Computed values

PBEsol gives BiCu3 (P63/mmc) (in the Cu3Sn lattice) an average DOS within approximately ±0.2 eV of the Fermi level of 0.266 states/eV per atom.
SCAN+rVV10 predicts that Hf2K2O5 (C2/m) has a ΔHf of -3.14 eV per atom.
r²SCAN predicts that NaZn2AlSe4 (Ama2) (remark: doubtful) has a mh* (harmonic average over directions) of 0.851 m_e.
HSE06 predicts that Ba2BiTaO6 (R-3) (at 2 GPa) has a photon energy at which the absorption coefficient reaches 10 μm⁻¹ of 4.266 eV, a reflectance R at λ = 589 nm of 13.81 %, a refractive index at a wavelength of 589 nm of 2.183, an extinction coefficient κ (λ = 589 nm) of 0.000, a refractive index at a wavelength of 193 nm of 2.690 and an extinction coefficient κ (λ = 193 nm) of 1.007.
PBEsol gives Al4Ag2PtCo (P4mm) a ΔHf of -0.42 eV per atom.
N12 gives VZnO3 (R-3) a computed bandgap of 0.00 eV.
HSE06+D3(BJ) predicts that C18H10Br2N2O4 (P21/c) has a computed bandgap of 2.35 eV.
PBEsol gives Cu2MnZrS4 (Fmm2) a unit cell dimension a of 7.630 Å, a unit cell dimension b of 7.645 Å, a lattice parameter c of 10.65 Å, a mass per unit volume of 4.294 g/cc and an average distance from each atom to its closest neighbor of 2.303 Å.
Stillinger-Weber (force field) predicts that ordered Cd0.8Zn0.2S (R3m) has a polycrystalline shear modulus in the Voigt-Reuss-Hill approximation of 40.95 GPa, a Young's modulus (Voigt–Reuss–Hill average) of 102.5 GPa, an elastic stiffness coefficient c11 of 127.9 GPa, an elastic stiffness coefficient c12 of 40.39 GPa, an elastic stiffness coefficient c13 of 37.62 GPa and an elastic stiffness coefficient c33 of 130.3 GPa.
r²SCAN gives PdScLiGe (F-43m) a cell volume per atom of 15.3 Å³ per atom.
HSE06 predicts that Au3Te6BrCl2 (P1) has a ΔHf of -0.25 eV per atom.
PBEsol predicts that NbZr2CrN4 (I-4m2) (NSP calculation) has a cell volume per atom of 10.6 Å³ per atom.
MEAM (force field) gives Al3Pt2 (P-3m1) (+1.2% axial strain in the [0001] direction) a cell volume per atom of 16.3 Å³ per atom.
HSE12 predicts that Zn3HgBeSe5 (C2) (C2 ordering, 50% unlike pairs) has a computed bandgap of 2.31 eV.
r²SCAN+rVV10 gives Hf2ZrGeO8 (Cmmm) (remark: doubtful: it includes the strain energy of another functional's geometry) a ΔHf of -3.35 eV per atom.
r²SCAN gives BiSbO4 (I41/amd) (in the BiVO4 lattice) a bulk modulus B0 of 190 GPa.
PET-OMat-S (machine-learned potential) predicts that InTiSc2O6 (R3) (under 4 GPa) has a cell volume per atom of 11.7 Å³ per atom.
PET-OMat-S (machine-learned potential) gives Sc5Sb4S (I4/m) a lowest zone-centre optic mode frequency (negative when imaginary) of 33.67 1/cm.
PBEsol gives ilmenite-type ZnTiO3 (R-3) (+0.5% uniaxial strain along [0001]) a computed Eg^dir of 3.049 eV. In the lab, unstrained ZnTiO3 (R-3) shows a band gap of 3.1 eV.
PBEsol predicts that InGa4P3Sb2 (Imm2) (-0.8% uniaxial strain along [001]) has a computed bandgap of 0.00 eV.
r²SCAN+rVV10 gives C2ClNO (P-1) (remark: doubtful) a mh* (harmonic average over directions) of 4.254 m_e.
r²SCAN0 predicts that SiCl4 (I-43m) (at 0.5 GPa) has a computed bandgap of 8.32 eV.
r²SCAN gives Mo3Co2NiSi3 (P3m1) (+1% uniaxial strain along [1-100]) a ⟨ε⊥⟩ of -0.414 %.
M06 gives K2LiScBr6 (P4/mbm) a median optical transition energy of 10.15 eV.